Calculated properties

crystal; theory; remark; formation energy w.r.t. H2O(g) + SiH4(g) + H2(g) [eV]
OSiO adsorbed on Rh(111); rev-vdW-DF2; this method missed its lab check; -1.30